{"formula": "cubic lanthanum tin oxide La₃SnO", "sg": "No. 221", "case": "(100) surface", "xc": "r2SCAN+rVV10", "E_surf [J m-2]": 0.99}